r²SCAN+U+rVV10 gives trigonal NiSb3O6 [P-3, No. 147] an E_form of -1.4 eV/atom. r²SCAN gives orthorhombic VInO4 [Pbcn, No. 60] an E_form of -2.2 eV/atom.